Calculated properties

Formula	System	Functional	Remark	Result
Co at the symmetric (10-13)[1-210] tilt GB in Ru (hcp)	solute in place of Ru, solute density per area 1.5 nm⁻²	PBEsol + Landauer transport	the same calculation in r2SCAN missed its lab check on pure metals' clean boundaries; the functionals differ widely on the added resistance; what a magnetic solute adds depends strongly on the functional; the functionals differ on the solute's moment; may not be converged; its magnetic state is unsure	solute-induced increase in specific grain boundary resistance 0.006 fΩ m²; specific resistance (resistance × area) 0.326 fΩ m²; R̄ 36.4 %; conductance per area from the Landauer formula 1.115 ×10¹⁵ S/m²
Mn at the Σ27 (115)[1-10] symmetric tilt grain boundary in fcc Cu	solute in place of Cu, solute density per area 3.01 nm⁻²	PBEsol + Landauer transport	the same calculation in r2SCAN missed its lab check on pure metals' clean boundaries; may depend on the cell's size; what a magnetic solute adds depends strongly on the functional; may not be converged; the boundary changed form in its last relaxation	solute-induced increase in specific grain boundary resistance 0.101 fΩ m²; specific resistance (resistance × area) 0.223 fΩ m²; R̄ 20.2 %; conductance per area from the Landauer formula 0.9043 ×10¹⁵ S/m²
bcc Mo asymmetric Σ75 (3 -4 0)/(2 -11 10) GB, 52.2° misorientation, with interstitial O	stability rank 135 (of 142 sites, from the most stable down) by ML interatomic potential, 0.67 solute atoms per nm² of area	LAK + Landauer transport	the same calculation in r2SCAN missed its lab check on pure metals' clean boundaries	solute-induced increase in specific grain boundary resistance 0.044 fΩ m²; specific resistance (resistance × area) 1.04 fΩ m²; average probability that an electron coming from the (3 -4 0) grain is reflected 54.6 %; average probability that an electron coming from the (2 -11 10) grain is reflected 53.9 %; conductance per area from the Landauer formula 0.5201 ×10¹⁵ S/m²
Cu-on-Si substitutional defect at a C11b MoSi2 (112)/[1-10] symmetric tilt boundary	solute coverage of 4.89 nm⁻²	r²SCAN + Landauer transport	this method missed its lab check on pure metals' clean boundaries; may not be converged; sensitive to the cell, as the crystal has few channels	solute-induced increase in specific grain boundary resistance 4.5 fΩ m²; specific resistance (resistance × area) 19.4 fΩ m²; R̄ 71.6 %; conductance per area from the Landauer formula 0.03694 ×10¹⁵ S/m²
fcc Rh Σ5 (210)[001] symmetric tilt grain boundary with Sn segregant	solute in place of Rh, solute density per area 1.24 nm⁻²	r²SCAN + Landauer transport	this method missed its lab check on pure metals' clean boundaries; may not be converged	solute-induced increase in specific grain boundary resistance 0.065 fΩ m²; specific resistance (resistance × area) 0.374 fΩ m²; R̄ 46.8 %; conductance per area from the Landauer formula 1.253 ×10¹⁵ S/m²
interstitial C at the Σ75 (3 -4 0)/(2 -11 10) 52.2° asymmetric grain boundary in CsCl-type RuAl	stability rank 3 (of 125 sites, from the most stable down) by ML interatomic potential, 0.75 solute atoms per nm² of area	LAK + Landauer transport	the same calculation in r2SCAN missed its lab check on pure metals' clean boundaries	solute-induced increase in specific grain boundary resistance 0.109 fΩ m²; specific resistance (resistance × area) 1.52 fΩ m²; average probability that an electron coming from the (3 -4 0) grain is reflected 67.3 %; average probability that an electron coming from the (2 -11 10) grain is reflected 67.5 %; conductance per area from the Landauer formula 0.4425 ×10¹⁵ S/m²
Mn substituting for Cu at the (211) twin boundary in θ-CuAl2	2.71 solute atoms per nm²	PBEsol + Landauer transport	the same calculation in r2SCAN missed its lab check on pure metals' clean boundaries; may include another fault beside the boundary; what a magnetic solute adds depends strongly on the functional; the functionals differ on the solute's moment; may not be converged	solute-induced increase in specific grain boundary resistance 0.236 fΩ m²; specific resistance (resistance × area) 1.10 fΩ m²; R̄ 52.1 %; conductance per area from the Landauer formula 0.4728 ×10¹⁵ S/m²
Mn substituting for Al at the Σ3 (111)[1-10] symmetric tilt grain boundary in CsCl-type NiAl	3.52 solute atoms per nm²	PBEsol + Landauer transport	the same calculation in r2SCAN missed its lab check on pure metals' clean boundaries; what a magnetic solute adds depends strongly on the functional; may not be converged	solute-induced increase in specific grain boundary resistance 0.314 fΩ m²; specific resistance (resistance × area) 0.993 fΩ m²; R̄ 51.8 %; conductance per area from the Landauer formula 0.5220 ×10¹⁵ S/m²
P substituting for Co at the Σ5 (310)[001] symmetric tilt grain boundary in fluorite CoSi2	1.12 solute atoms per nm²	r²SCAN + Landauer transport	this method missed its lab check on pure metals' clean boundaries; a lower structure may exist; may not be converged	solute-induced increase in specific grain boundary resistance 0.33 fΩ m²; specific resistance (resistance × area) 2.68 fΩ m²; R̄ 68.1 %; conductance per area from the Landauer formula 0.2539 ×10¹⁵ S/m²
C at the Σ9 (114)[1-10] symmetric tilt grain boundary in bcc W	interstitial, 2.35 solute atoms per nm²	LAK + Landauer transport	the same calculation in r2SCAN missed its lab check on pure metals' clean boundaries; the functionals differ widely on the added resistance; may not be converged	solute-induced increase in specific grain boundary resistance 0.080 fΩ m²; specific resistance (resistance × area) 1.63 fΩ m²; R̄ 55.5 %; conductance per area from the Landauer formula 0.3413 ×10¹⁵ S/m²
fcc Ir Σ5 (210)[001] symmetric tilt grain boundary with C segregant	interstitial occupancy, solute areal density of 1.21×10¹⁴ cm⁻²	LAK + Landauer transport	the same calculation in r2SCAN missed its lab check on pure metals' clean boundaries; may not be converged	solute-induced increase in specific grain boundary resistance 0.004 fΩ m²; specific resistance (resistance × area) 0.488 fΩ m²; R̄ 49.6 %; conductance per area from the Landauer formula 1.017 ×10¹⁵ S/m²
L12 Al3Sc Σ5 (310)[001] STGB containing S substituted for Sc	solute coverage of 0.95 nm⁻²	r²SCAN + Landauer transport	this method missed its lab check on pure metals' clean boundaries; may not be converged	solute-induced increase in specific grain boundary resistance 0.24 fΩ m²; specific resistance (resistance × area) 2.03 fΩ m²; R̄ 54.1 %; conductance per area from the Landauer formula 0.2660 ×10¹⁵ S/m²
S substituting for Si at the (111) twin boundary in MnP-type NiSi	2.63 solute atoms per nm²	r²SCAN + Landauer transport	this method missed its lab check on pure metals' clean boundaries; may not be converged	solute-induced increase in specific grain boundary resistance 0.24 fΩ m²; specific resistance (resistance × area) 1.79 fΩ m²; R̄ 52.3 %; conductance per area from the Landauer formula 0.2919 ×10¹⁵ S/m²